compound	space group	method	result
monoclinic In5Ru2Hf4	No. 10	r2SCAN	Bader partial charge averaged over Hf sites 1.39 e; Bader partial charge averaged over Ru sites -1.66 e; Bader partial charge averaged over In sites -0.45 e
YSc3Mg2	P4/mmm	r2SCAN	Bader partial charge averaged over Sc sites 0.49 e; Bader partial charge averaged over Mg sites -0.89 e
orthorhombic FePt2Ge	No. 69	r2SCAN	Bader partial charge averaged over Pt sites -0.61 e; Bader partial charge averaged over Fe sites 0.69 e; Bader partial charge averaged over Ge sites 0.53 e
triclinic K2H7P3O9	No. 2	r2SCAN	Bader partial charge averaged over K sites 0.90 e; Bader partial charge averaged over H sites 0.13 e; Bader partial charge averaged over P sites 3.66 e; Bader partial charge averaged over O sites -1.52 e
Mg3(AsO4)2	P21/c	r2SCAN	Bader partial charge averaged over Mg sites 1.77 e; Bader partial charge averaged over As sites 2.86 e; Bader partial charge averaged over O sites -1.38 e
rhombohedral LiK2SbBr6	No. 148	r2SCAN+rVV10	Bader partial charge averaged over K sites 0.87 e; Bader partial charge averaged over Li sites 0.91 e; Bader partial charge averaged over Sb sites 1.45 e; Bader partial charge averaged over Br sites -0.68 e
orthorhombic Ru2ThSiC	No. 63	r2SCAN	Bader partial charge averaged over Th sites 2.00 e; Bader partial charge averaged over Ru sites -0.40 e; Bader partial charge averaged over Si sites 0.04 e; Bader partial charge averaged over C sites -1.23 e
monoclinic U2Li3KSe6	No. 12	r2SCAN+rVV10	Bader partial charge averaged over K sites 0.78 e; Bader partial charge averaged over Li sites 0.90 e; Bader partial charge averaged over U sites 1.95 e; Bader partial charge averaged over Se sites -1.23 e
triclinic C14H16CuN2O6	No. 2	r2SCAN+rVV10	Bader partial charge averaged over N sites -1.33 e; Bader partial charge averaged over H sites 0.15 e; Bader partial charge averaged over Cu sites 1.16 e; Bader partial charge averaged over C sites 0.46 e; Bader partial charge averaged over O sites -1.24 e
orthorhombic Sc2BaTe4	No. 63	r2SCAN+rVV10	Bader partial charge averaged over Ba sites 1.39 e; Bader partial charge averaged over Sc sites 1.70 e; Bader partial charge averaged over Te sites -1.20 e
triclinic C11H10N4	No. 2	r2SCAN+rVV10	Bader partial charge averaged over C sites 0.32 e; Bader partial charge averaged over H sites 0.07 e; Bader partial charge averaged over N sites -1.07 e
hexagonal AlRuCe2	No. 185	r2SCAN	Bader partial charge averaged over Ce sites 0.88 e; Bader partial charge averaged over Ru sites -2.00 e; Bader partial charge averaged over Al sites 0.25 e
monoclinic ErPm2Li3S6	No. 12	r2SCAN	Bader partial charge averaged over Li sites 0.91 e; Bader partial charge averaged over Pm sites 1.94 e; Bader partial charge averaged over Er sites 1.96 e; Bader partial charge averaged over S sites -1.43 e
orthorhombic dysprosium chromite	-	r2SCAN+U	Bader partial charge averaged over Dy sites 2.19 e; Bader partial charge averaged over Cr sites 1.85 e; Bader partial charge averaged over O sites -1.35 e
hexagonal Sn2Ga3CoLa3	No. 189	r2SCAN	Bader partial charge averaged over La sites 1.35 e; Bader partial charge averaged over Co sites -0.62 e; Bader partial charge averaged over Ga sites -0.35 e; Bader partial charge averaged over Sn sites -1.18 e
Ag4AuIn	Cmmm	r2SCAN	Bader partial charge averaged over Ag sites -0.01 e; Bader partial charge averaged over Au sites -0.61 e; Bader partial charge averaged over In sites 0.64 e
orthorhombic PtRu5V6	No. 65	r2SCAN	Bader partial charge averaged over V sites 1.14 e; Bader partial charge averaged over Ru sites -1.06 e; Bader partial charge averaged over Pt sites -1.52 e
tetragonal bismuth copper oxytelluride (BiCuOTe)	No. 129	r2SCAN	Bader partial charge averaged over Bi sites 1.68 e; Bader partial charge averaged over Cu sites 0.24 e; Bader partial charge averaged over O sites -1.23 e; Bader partial charge averaged over Te sites -0.68 e
Cr3NiN	P21/m	r2SCAN	Bader partial charge averaged over Cr sites 0.83 e; Bader partial charge averaged over Ni sites -0.87 e; Bader partial charge averaged over N sites -1.61 e
orthorhombic Er2EuS4	No. 62	r2SCAN	Bader partial charge averaged over Eu sites 1.53 e; Bader partial charge averaged over Er sites 1.97 e; Bader partial charge averaged over S sites -1.37 e
cubic Al3LuPb2O8	No. 224	r2SCAN	Bader partial charge averaged over Pb sites 1.35 e; Bader partial charge averaged over Lu sites 2.27 e; Bader partial charge averaged over Al sites 2.57 e; Bader partial charge averaged over O sites -1.59 e
Na3Tl2RuO6	C2/m	r2SCAN	Bader partial charge averaged over Na sites 0.87 e; Bader partial charge averaged over Tl sites 1.23 e; Bader partial charge averaged over Ru sites 1.78 e; Bader partial charge averaged over O sites -1.14 e
K2TlAs	P21/m	r2SCAN+rVV10	Bader partial charge averaged over K sites 0.74 e; Bader partial charge averaged over Tl sites -0.19 e; Bader partial charge averaged over As sites -1.29 e
orthorhombic Mn2La3N5	No. 71	r2SCAN	Bader partial charge averaged over La sites 1.84 e; Bader partial charge averaged over Mn sites 1.26 e; Bader partial charge averaged over N sites -1.61 e